Computed values

At the PBE0-D3(BJ)//ωB97X-D3(BJ) level, the dipolar dissociation (DD) channel e⁻ + AlF2Cl → Cl⁻ + [AlF2]⁺ + e⁻ (gas phase) (remark: not checked against measurements) shows a thermochemical onset at 0 K of 10.12 eV.

According to B2GP-PLYP-D3(BJ)//ωB97X-D3(BJ), the gas-phase ion-pair formation e⁻ + Ga(C5Me5)Me2 → GaMe2⁺ + C5Me5⁻ + e⁻ (remark: not checked against measurements) has a thermochemical onset at 0 K of 7.43 eV.

At the B2GP-PLYP-D3(BJ)//ωB97X-D3(BJ) level, the gas-phase dissociative ionization e⁻ + OiPr → iPr⁺ + O + 2 e⁻ (parent molecule: isopropoxyl radical) (remark: not checked against measurements) shows a thermochemical onset at 0 K of 11.12 eV.

At the r²SCAN-D4//ωB97X-D3(BJ) level, the gas-phase dissociative electron attachment e⁻ + GaMe(OAc) → Ga(OAc) + CH3⁻ (remark: not checked against measurements) shows a thermochemical onset at 0 K of 1.23 eV.

According to B2GP-PLYP-D3(BJ)//ωB97X-D3(BJ), the gas-phase dissociative electron attachment e⁻ + SiMe3(NMe2) → SiMe2(NMe2)⁻ + CH3 (remark: not checked against measurements) has a thermochemical onset at 0 K of 3.02 eV.

At the CCSD(T)//ωB97X-D3(BJ) level, dissociative electron ionisation of an isolated YF3 molecule into YF2⁺, atomic fluorine and 2 outgoing electrons (remark: not checked against measurements) shows a thermochemical onset at 0 K of 13.20 eV.

According to B2GP-PLYP-D3(BJ)//ωB97X-D3(BJ), the gas-phase dissociative ionization e⁻ + Ga(NH2)3 → Ga(NH2)2⁺ + NH2 + 2 e⁻ (remark: not checked against measurements) has a thermochemical onset at 0 K of 10.40 eV.

According to ωB97M-V//ωB97X-D3(BJ), the gas-phase dissociative electron attachment e⁻ + Co(CO)2(NO)(OH2) → Co(CO)(NO)(OH2)⁻ (as loosely held pieces) + CO (remark: not checked against measurements; spin-contaminated) has a thermochemical onset at 0 K of -0.12 eV.

At the PBE0-D3(BJ)//ωB97X-D3(BJ) level, dissociative electron attachment to gas-phase CFI2 yielding I⁻ and CFI (remark: not checked against measurements) shows a thermochemical onset at 0 K of -1.29 eV.

At the ωB97M-V//ωB97X-D3(BJ) level, the gas-phase dissociative electron attachment e⁻ + Fe(chd)(CO)2 → Fe(chd)(CO)⁻ + CO (chd: 1,3-cyclohexadiene) (remark: not checked against measurements; the double hybrid and the other functionals disagree; a ground state's spin is unsure) shows a thermochemical onset at 0 K of 0.31 eV.

At the PBE0-D3(BJ)//ωB97X-D3(BJ) level, the gas-phase ion-pair formation e⁻ + BCl(NEt2) → BCl⁻ + NEt2⁺ (rearranged) + e⁻ (remark: not checked against measurements) shows a thermochemical onset at 0 K of 8.89 eV.

According to B2GP-PLYP-D3(BJ)//ωB97X-D3(BJ), the gas-phase dissociative electron attachment e⁻ + TeCl(NMe2) → Te(NMe2)⁻ + Cl (remark: not checked against measurements) has a thermochemical onset at 0 K of 1.13 eV.

According to r²SCAN-D4//ωB97X-D3(BJ), the gas-phase dissociative ionization e⁻ + GaCl3(AsH3) → GaCl2(AsH3)⁺ + Cl + 2 e⁻ (remark: not checked against measurements) has a thermochemical onset at 0 K of 11.10 eV.

According to ωB97M-V//ωB97X-D3(BJ), the gas-phase dissociative electron attachment e⁻ + Si(OMe)3(StBu) → Si(OMe)3 + StBu⁻ (remark: not checked against measurements) has a thermochemical onset at 0 K of 2.11 eV.

According to B2GP-PLYP-D3(BJ)//ωB97X-D3(BJ), the gas-phase dissociative electron attachment e⁻ + MoCp(allyl)(CO)2 → Mo(allyl)(CO)2 + Cp⁻ (remark: not checked against measurements; a ground state's spin is unsure) has a thermochemical onset at 0 K of 3.35 eV.

At the ωB97M-V//ωB97X-D3(BJ) level, dissociative ionization of gaseous GeHI into GeH + I⁺ + 2 e⁻ by electron impact (remark: not checked against measurements) shows a thermochemical onset at 0 K of 13.02 eV.